DFT results

When hexagonal tantalum vanadium nitride TaVN2 (#187) ((0001)-plane biaxial strain: +2%) is calculated with PET-OMAD-S (machine-learned potential), the energy relative to the unstrained cell is 15.28 meV/atom and the mean in-plane stress, positive in tension is 12.44 GPa.
When orthorhombic GeSiO4 (#65) ((001)-plane biaxial strain: +3%) is calculated with PBE+D3, the energy relative to the unstrained cell is 17.52 meV/atom and the mean in-plane stress, positive in tension is 9.755 GPa.
We ran CHGNet 0.3.0 (machine-learned potential) on yavapaiite-type BaGeP2O8 (-3% [100] uniaxial strain) and found that its energy relative to the unstrained cell is 2.859 meV/atom and its uniaxial stress, positive in tension is -2.255 GPa.
When trigonal tin silicide Sn7Si5 (#156) ((0001)-plane biaxial strain: -1%) is calculated with PET-OMAD-S (machine-learned potential), the energy relative to the unstrained cell is 1.742 meV/atom and the mean in-plane stress, positive in tension is -1.004 GPa.
When α-GaPO4 (P3121) (+0.75% biaxial strain in the (0001) plane) is calculated with SevenNet-0+D3(BJ) (machine-learned potential), the energy relative to the unstrained cell is 0.311 meV/atom and the mean in-plane stress, positive in tension is 0.503 GPa.
When trigonal In4Te2SeS (#156) (-1% [11-20] uniaxial strain) is calculated with PBE+D3, the energy relative to the unstrained cell is 0.474 meV/atom and the uniaxial stress, positive in tension is -0.489 GPa.
We ran MACE-MPA-0+D3(BJ) (machine-learned potential) on tetragonal cesium strontium vanadium oxide Cs2SrV4O12 (#123) (-1.5% [001] uniaxial strain) and found that its energy relative to the unstrained cell is 0.906 meV/atom and its uniaxial stress, positive in tension is -1.018 GPa.
When orthorhombic Re3Co5 intermetallic (#25) ((010)-plane biaxial strain: +2.4%, cell clamped out of plane) is calculated with DFT (PBEsol) (remark: doubtful), the energy relative to the unstrained cell is 28.22 meV/atom.
We ran PET-OMat-S (machine-learned potential) on tetragonal MoGeSi (#107) ((001)-plane biaxial strain: +1.5%) and found that its energy relative to the unstrained cell is 7.970 meV/atom and its mean in-plane stress, positive in tension is 5.813 GPa.
We ran DFT (PBE) on W (tungsten) ((001)-plane biaxial strain: +1%) (remark: doubtful) and found that its energy relative to the unstrained cell is 5.223 meV/atom.
When tetragonal W2Si3C5 (#119) ((001)-plane biaxial strain: -3%, cell clamped out of plane) is calculated with DFT (PBEsol), the energy relative to the unstrained cell is 36.04 meV/atom and the mean in-plane stress, positive in tension is -17.79 GPa.
We ran PET-OMat-S (machine-learned potential) on monoclinic Co3Al5 intermetallic (#6) ((001)-plane biaxial strain: +2%) and found that its energy relative to the unstrained cell is 8.577 meV/atom and its mean in-plane stress, positive in tension is 5.054 GPa.
We ran PET-MAD-S 1.6 (machine-learned potential) on tetragonal WMoAgAl5 intermetallic (#123) ((100)-plane biaxial strain: +3.6%, cell clamped out of plane) and found that its energy relative to the unstrained cell is 35.37 meV/atom and its mean in-plane stress, positive in tension is 9.689 GPa.
When rhombohedral Hf4ZrC4O (#160) (+0.8% [1-100] uniaxial strain) is calculated with MACE-MPA-0 (machine-learned potential), the energy relative to the unstrained cell is 1.045 meV/atom and the uniaxial stress, positive in tension is 3.322 GPa.
When tetragonal tin germanide SnGe3 (#115) ((100)-plane biaxial strain: -1%) is calculated with PET-OMAD-S (machine-learned potential), the energy relative to the unstrained cell is 1.813 meV/atom and the mean in-plane stress, positive in tension is -1.119 GPa.
When trigonal Pt4S3Se5 (#156) ((0001)-plane biaxial strain: -1.2%) is calculated with r²SCAN+D3(BJ), the energy relative to the unstrained cell is 3.344 meV/atom and the mean in-plane stress, positive in tension is -2.237 GPa.
When monoclinic NbW6 intermetallic (#12) ((001)-plane biaxial strain: +2%) is calculated with GFN1-xTB (tight binding), the energy relative to the unstrained cell is 23.80 meV/atom and the mean in-plane stress, positive in tension is 10.67 GPa.
We ran GFN1-xTB (tight binding) on rock-salt aluminum arsenide (#225) ((001)-plane biaxial strain: +3%) and found that its energy relative to the unstrained cell is 19.17 meV/atom and its mean in-plane stress, positive in tension is 5.395 GPa.
When orthorhombic In5N2P3 (#44) (-1.5% [100] uniaxial strain) is calculated with vdW-DF-cx, the energy relative to the unstrained cell is 1.470 meV/atom and the uniaxial stress, positive in tension is -1.463 GPa.
When trigonal indium gallium nitride InGa5N6 (#157) ((10-10)-plane biaxial strain: +2%) is calculated with PET-MAD-S 1.6+D3(BJ) (machine-learned potential), the energy relative to the unstrained cell is 10.84 meV/atom and the mean in-plane stress, positive in tension is 7.111 GPa.
When Bi4AsTe4I (C2/m) (+3% biaxial strain in the (100) plane) is calculated with PBE+D3(BJ), the energy relative to the unstrained cell is 10.27 meV/atom and the mean in-plane stress, positive in tension is 1.619 GPa.
We ran PET-MAD-S 1.6 (machine-learned potential) on beta-tin nitride (+3% strain along [0001], no Poisson relaxation) and found that its energy relative to the unstrained cell is 11.39 meV/atom and its uniaxial stress, positive in tension is 7.166 GPa.
We ran PET-OMAD-S (machine-learned potential) on SiC (P3m1) (+1.5% biaxial strain in the (10-10) plane) and found that its energy relative to the unstrained cell is 7.261 meV/atom and its mean in-plane stress, positive in tension is 7.388 GPa.
When Ti2InN (P63/mmc) (+3% uniaxial strain along [0001]) is calculated with PET-OMAD-S (machine-learned potential), the energy relative to the unstrained cell is 6.702 meV/atom and the uniaxial stress, positive in tension is 5.275 GPa.
When tetragonal AgO4I (#121) ((001)-plane biaxial strain: +0.5%) is calculated with vdW-DF-C09, the energy relative to the unstrained cell is 0.213 meV/atom and the mean in-plane stress, positive in tension is 0.442 GPa.
When a two-dimensional structure of BiSbSe3 (uniaxial ε = +2% along the shortest lattice translation) is calculated with PET-OMAD-S (machine-learned potential), the energy relative to the unstrained cell is 1.665 meV/atom and the uniaxial stress, positive in tension is 0.917 N/m.
When tetragonal barium zirconium lead oxide Ba2ZrPbO6 (#123) (+1% [110] uniaxial strain) is calculated with PET-OMat-S+D3(BJ) (machine-learned potential), the energy relative to the unstrained cell is 0.930 meV/atom and the uniaxial stress, positive in tension is 1.906 GPa.
When trigonal Sn3Se2Te (#164) ((0001)-plane biaxial strain: -0.75%) is calculated with DFT (PBE), the energy relative to the unstrained cell is 0.732 meV/atom and the mean in-plane stress, positive in tension is -0.528 GPa.
We ran DFT (PBEsol) on orthorhombic barium strontium lead oxide BaSrPb2O6 (#44) (sheared by +3% between the [100] and [010] axes) and found that its energy relative to the unstrained cell is 1.366 meV/atom and its shear stress is 0.998 GPa.
We ran PET-OMAD-S (machine-learned potential) on monoclinic cadmium zinc selenide Cd3ZnSe4 (#6) (+1.6% [100] uniaxial strain) and found that its energy relative to the unstrained cell is 1.475 meV/atom and its uniaxial stress, positive in tension is 1.127 GPa.
When tetragonal PbTiO3 (lead titanate) (#99) ((001)-plane biaxial strain: +1.2%) is calculated with vdW-DF-C09, the energy relative to the unstrained cell is 3.135 meV/atom and the mean in-plane stress, positive in tension is 3.338 GPa.
We ran PET-OMat-S (machine-learned potential) on ZrTi3N4 (R-3m) (+3% biaxial strain in the (0001) plane) and found that its energy relative to the unstrained cell is 24.15 meV/atom and its mean in-plane stress, positive in tension is 12.44 GPa.